We ran PBEsol on Ho-substituted polar orthorhombic Hf0.5Zr0.5O2 with Ho on 12.5% of cation sites and 3.12% of the O sites vacant to compensate it (stress-free, one Hf14Zr14Ho4O62 SQS, monodomain, 1 = long axis, 3 = polarization direction with fluorite as the nonpolar reference) (remark: not checked against measurements) and found that its C44 is 69 GPa, its C55 is 58 GPa and its C66 is 94 GPa.